First-principles data

crystal & symmetry & system & theory & remark & result \\
\hline
CsTmS2 (cesium thulium sulfide) & R-3m, #166 & under biaxial strain of +2% in the (0001) plane, other dimensions fixed & GGA-PBEsol & - & largest spin moment on one atom 1.635 μB; mean in-plane stress, positive in tension 1.837 GPa \\
Sb4Se3 & R-3m, #166 & -3% (0001) biaxial strain & rev-vdW-DF2 & - & strain normal to the (0001) plane 4.141 % \\
C23H12F3NO6S4 & P-1, #2 & P = 2 GPa & rVV10 & - & longest distance from O to its first shell of neighbours 1.454 Å; change in volume -10.03 % \\
In3Al2N4Sb & R3m, #160 & P = 3 GPa & rSCAN & - & density of states within about 0.2 eV of the Fermi level 0.122 states/eV per atom \\
ZrPt7 intermetallic & Fm-3m, #225 & -1.5% axial strain in the [111] direction & GGA-PBEsol & - & density of states within about 0.2 eV of the Fermi level 0.986 states/eV per atom; energy relative to the unstrained cell 3.100 meV/atom; uniaxial stress, positive in tension -4.282 GPa \\
Ti2Cr6C4AsP3 & Cm, #8 & - & SevenNet-0 (machine-learned potential) & - & bulk modulus 179 GPa \\
Cs2LiRhF6 (cesium lithium rhodium fluoride) & Fm-3m, #225 & - & GGA-PBEsol & - & mean electron effective mass 2.51 m_e \\
ordered Al0.25Ga0.75P0.5As0.5 & Cm, #8 & P = 1 GPa & LDA & doubtful: the result may owe much to the strain of another method's geometry & calculated band gap 1.16 eV \\
n-decane (C10H22) & - & P = 2 GPa & BEEF-vdW & doubtful & hole mass (harmonic mean over directions) 1.354 m_e \\
ZrTa2Ti3Ge2Si & Amm2, #38 & - & GGA-PBEsol & - & density of states within about 0.2 eV of the Fermi level 0.361 states/eV per atom \\
MoAg & Pm-3m & - & EAM (force field) & - & volume 16.4 Å³/atom \\
GaAs5Se6Te3 & P3m1 & +1.5% biaxial strain in the (0001) plane & r2SCAN+D3(BJ) & - & strain normal to the (0001) plane -1.739 % \\
C4H20Cl6Ir2O6 & P-1 & +0.8% biaxial strain in the (001) plane & HSE06+D3(BJ) & doubtful & mean electron effective mass 3.71 m_e \\
C6H14Fe2N4O4Se2 & P-1, #2 & - & r2SCAN+rVV10 & - & hole mass (harmonic mean over directions) 2.115 m_e \\
PbCd4Se5 (lead cadmium selenide) & I-4, #82 & - & GGA-PBEsol & - & bulk modulus 47 GPa \\
Fe2As2O7 & P21/c & on the lattice of Fe2P2O7 & HSE & doubtful & calculated band gap 1.51 eV \\